r2SCAN run on magnesium germanium phosphide in P-4m2 finished: elastic stiffness constant C11 = 136 GPa, elastic stiffness constant C12 = 19.7 GPa, elastic stiffness constant C13 = 51.6 GPa, elastic stiffness constant C33 = 128 GPa, elastic stiffness constant C44 = 39.7 GPa, elastic stiffness constant C66 = 15.1 GPa
r2SCAN run on SrPtCd in Pnma finished: shear modulus μ = 25.7 GPa, E = 68.4 GPa, Poisson's coefficient ν = 0.33, mass per unit volume = 9.01 g/cc, bulk modulus B = 66.6 GPa, universal anisotropy = 0.61
r2SCAN run on ZnNi2Ti5Zr2 in P4/mbm finished: shortest Ti–Ni distance = 2.43 Å, shortest Ti–Zn distance = 2.70 Å, shortest Zr–Ni distance = 2.89 Å
r2SCAN run on Co2VZr in Pnma finished: zirconium electric field gradient (V_zz) = 3.33 ×10²¹ V/m², zirconium electric field gradient (EFG) asymmetry parameter = 0.25, absolute value of eQV_zz/h at the zirconium nucleus = 14.2 MHz, highest Zr NQR frequency = 4.20 MHz, vanadium electric field gradient (V_zz) = 1.10 ×10²¹ V/m², vanadium electric field gradient (EFG) asymmetry parameter = 0.77
r2SCAN+rVV10 run on C4H8ClN in P2_1/c finished: conduction-band effective mass = 2.30 m_0
r2SCAN run on Sc4GeTe2S in P2/m finished: plasma energy = 3.17 eV, root-mean-square Fermi velocity = 4.52 ×10⁵ m/s, product of electrical resistivity ρ and carrier mean free path λ = 23.3 ×10⁻¹⁶ Ω m², smallest intraband plasma frequency = 2.07 eV, ω_p,max = 3.84 eV, resistivity × MFP along the best axis = 16.8 ×10⁻¹⁶ Ω m²
r2SCAN run on RhFe2Cr in Pmm2 finished: saturation magnetisation μ_0M_s = 0.69 T, spin polarization at the Fermi level = -57 %
r2SCAN run on Ti6Nb2Mo in P-3m1 (remark: elastically unstable) finished: elastic stiffness constant C11 = 135 GPa, elastic stiffness constant C12 = 145 GPa, elastic stiffness constant C13 = 111 GPa, elastic stiffness constant C33 = 156 GPa, elastic stiffness constant C44 = 20.4 GPa, elastic stiffness constant C14 = 13.5 GPa
r2SCAN run on Ti2SbP in R3m finished: plasma energy = 1.21 eV, root-mean-square Fermi velocity = 2.55 ×10⁵ m/s, product of electrical resistivity ρ and carrier mean free path λ = 91.3 ×10⁻¹⁶ Ω m², smallest intraband plasma frequency = 1.11 eV, ω_p,max = 1.25 eV, resistivity × MFP along the best axis = 83.4 ×10⁻¹⁶ Ω m²
r2SCAN run on SnGaCu6 in Pmm2 finished: L* value = 71, CIELAB a* (+ red, − green) = 23, b* value = -11, C* (CIELAB color) = 26
r2SCAN run on Al4GaPt3Ca2 in P-4m2 finished: ε_2 at 0.5 eV excluding the intraband (Drude) term = 56, ε_2 at 0.75 eV excluding the intraband (Drude) term = 43, ε_2 at 1 eV excluding the intraband (Drude) term = 40, ε_2 at 1.25 eV excluding the intraband (Drude) term = 30, ε_2 at 1.5 eV excluding the intraband (Drude) term = 23, ε_2 at 2 eV excluding the intraband (Drude) term = 17
r2SCAN run on lithium platinate in C2/m finished: theoretical rate of change of the minimum vertical gap with the natural logarithm of volume = -1.49 eV, bulk modulus B = 115 GPa
r2SCAN run on CsRbSbF5 in Cmcm finished: theoretical lowest direct bandgap including spin-orbit interaction = 5.43 eV
r2SCAN+rVV10 run on C10H14N2O5 in P1 finished: energy spacing of the two uppermost valence bands = 0.04 eV
r2SCAN run on RhNi5Co2 in Pbam finished: Co 3d orbital occupancy per atom = 7.7, mean energy of the filled cobalt 3d states measured from the Fermi level = -3.04 eV, Ni 3d orbital occupancy per atom = 8.8, mean energy of the filled nickel 3d states measured from the Fermi level = -2.37 eV, Rh 4d orbital occupancy per atom = 8.4, mean energy of the filled rhodium 4d states measured from the Fermi level = -3.34 eV
r2SCAN run on GaIr4Mn3 in Pmmm finished: E_form = -0.45 eV per atom
r2SCAN run on CuLaBaO3 in Cmcm finished: n-type DOS effective mass = 3.9 m_0, effective conduction band density of states (300 K) = 1.9e+20 per cm³, energy of the next conduction band above the lowest one = 0.44 eV, hole mass = 3.9 m_0, hole DOS mass m_dh = 11 m_0, hole effective density of states (Nv) at room temperature = 9.1e+20 per cm³
HSE06 run on CdI2-type manganese(II) iodide finished: maximum magnitude of the atomic-sphere moment μ(Mn) = 4.63 μ_B; vs lab value: ordered moment 4.6 μB (CdI2 type, for Mn, helimagnetic phase)
r2SCAN run on Cu2Pd2LaCa in P-3m1 finished: copper electric field gradient (V_zz) = 5.12 ×10²¹ V/m², copper electric field gradient (EFG) asymmetry parameter = 0.00, absolute value of eQV_zz/h at the copper nucleus = 27.2 MHz, highest Cu NQR frequency = 13.6 MHz
r2SCAN+U shifted to the HSE06 gap run on titanium(III) sulfate in P-1 finished: n_∞ = 1.67, electronic part of the relative permittivity (ε_el) = 2.78, n(589 nm) = 1.70, birefringence Δn at long wavelengths = 0.024, birefringence at 589 nm = 0.027, Abbe number (ν_d) = 27
r2SCAN run on Cu4SrSi2 in Cmmm finished: mean Bader charge on strontium atoms = 1.35 e, mean Bader charge on copper atoms = -0.16 e, mean Bader charge on silicon atoms = -0.35 e
r2SCAN run on InAu4Mg2Y in R-3m finished: mean Bader charge on yttrium atoms = 1.83 e, mean Bader charge on magnesium atoms = 1.59 e, mean Bader charge on gold atoms = -1.39 e, mean Bader charge on indium atoms = 0.56 e
r2SCAN+U+rVV10 run on MnZnRbCl5 in C2/c finished: conduction-band effective mass = 0.53 m_0
r2SCAN run on ScTi3 in P63/mmc finished: real part of the dielectric constant at a wavelength of 633 nm = 0.18, ε″(633 nm) = 25